Simulation summary

[LDA + Kubo-Greenwood on PBEsol geometries] Ni3Al [Pm-3m], randomly placed interstitial O atoms, 2.9 per 100 lattice sites, begun with parallel moments, atoms at rest, averaged over directions (remark: not checked against measurements; any ferromagnetism of this host is weak, and may not be real): residual resistivity of one spin channel alone (spin parallel to the starting moments) = 180 μΩ cm, residual resistivity of one spin channel alone (spin antiparallel to the starting moments) = 140 μΩ cm
[PBEsol + Kubo-Greenwood] orthorhombic dicobalt silicide [Pnma, no. 62], randomly distributed Co vacancies, 12.0 per 100 lattice sites, or 18% of the Co sites, begun with parallel moments, atoms at rest, averaged over directions (remark: may be somewhat high, as the method gives the perfect crystal a resistivity too; the host has few or slow carriers, so it may be off severalfold; any ferromagnetism of this host is weak, and may not be real; a cell changed shape, which a film might not allow): residual resistivity of one spin channel alone (spin parallel to the starting moments) = 340 μΩ cm, residual resistivity of one spin channel alone (spin antiparallel to the starting moments) = 390 μΩ cm